{"compound": "transition state of the gas-phase oxidative addition Ru(PhEt) + H2S → RuH(PhEt)(SH)", "system": "singlet path; PhEt: ethylbenzene", "method": "ωB97X-D3(BJ)", "remark": "spin-contaminated", "length of the breaking S–H bond [Å]": 1.38, "MBO(S–H) for the breaking bond": 0.86, "length of the developing ruthenium–sulfur bond [Å]": 2.40, "Mayer bond order of the forming Ru-S bond": 0.58, "length of the developing ruthenium–hydrogen bond [Å]": 2.22, "Mayer bond order of the forming Ru-H bond": 0.12}